Within r2SCAN+U shifted to the HSE06 gap, Zn3MnF8 [Cm] is found to have a refractive index along the b axis at 589 nm of 1.46, a 589 nm refractive index along an indicatrix axis inclined at 24° to a of 1.46 and a n (λ = 589 nm, E at 39° to c) of 1.47.
Within r2SCAN+rVV10, NaCaLaCl6 [P-31c] is found to have an energy offset between the first and second valence bands of 0.00 eV.